Calculated properties

HSE run on α-Al2O3 [R-3c], Mn on Al's site, charge -1, 5 unpaired electrons finished: smallest eigenvalue of the on-site force-constant matrix of Mn = 11.8 eV/Å², intermediate principal on-site spring constant k_mid of manganese = 19.1 eV/Å², on-site spring constant k_max of manganese in the direction of greatest stiffness = 19.1 eV/Å²